Crystal, Symmetry, Case, Theory, Remark, Lowest stable defect charge state [e]
cubic Sc2O3, Ia-3, "Rh on Sc's site, on the 8a site with 6 O neighbours at a mean 2.12 Å", r2SCAN with HSE06 band edges, a further charge may be stable, -4
GaAl3P4, P-43m, "vanadium (V, which isn't a vacancy) on Al's site, an ordered alloy", HSE06, this method missed its lab check, -1
YAG (Y3Al5O12), Ia-3d, Se on O's site, DD-RSH-CAM, a further charge may be stable, 0.00
Zn4SeS3, P-43m, "Er substituting for Zn, chemically ordered alloy", DD-RSH-CAM, a further charge may be stable; this method missed its lab check, -1
2H-molybdenum ditelluride, -, Ga substituting for Mo, r2SCAN+rVV10 with HSE06 band edges, a charge may not be stable; this method missed its lab check, -2
1T-hafnium disulfide, P-3m1, Mo substituting for Hf, DD-RSH-CAM, -, -1
zinc telluride (ZnTe), F-43m, Pd substituting for Zn, HSE06, -, -2
InAlP2, P-4m2, interstitial Ru, DD-RSH-CAM, a lower state may be missing; a charge may not be stable; a further charge may be stable; this method missed its lab check, -2
monoclinic ZrO2, P21/c, interstitial C, r2SCAN with HSE06 band edges, a lower state may be missing; a further charge may be stable, -2
AlIn3As4, P-43m, "Au substituting for Al, chemically ordered alloy", HSE06, a charge may not be stable, -2
Si2CN4, Aea2, Ru on C's site, HSE06, a further charge may be stable; the carriers may be the host's own; a charge may not be stable, -4
orthorhombic Sb2Se3, Pnma, interstitial Mg, DD-RSH-CAM, a further charge may be stable; a lower state may be missing; the guest may have taken a host atom's site; this method missed its lab check, 0.00
B-niobium pentoxide, C2/c, Co interstitial, HSE06, a lower state may be missing; a further charge may be stable; this method missed its lab check, 0.00